Simulation summary

VMo₂Si₃C₆ (P3m1) by SCAN → N(E) within ~0.4 eV of EF 0.419 states/eV per atom
ordered AlSb₀.₅As₀.₅ (P4̄2₁m), superlattice, 2/2 stacking by sX-LDA → median optical transition energy 4.315 eV